DFT results

At the optB86b-vdW level, D022 tantalum trialuminide shows a density of electronic states g(E) within roughly 0.2 eV on either side of the Fermi level of 0.169 states/eV per atom and a mean magnitude of the group velocity on the Fermi surface of 3.236 10⁵ m/s.

At the r2SCAN level, LiAlS2 (space group I-42d) shows a calculated direct gap E_g,dir of 4.026 eV.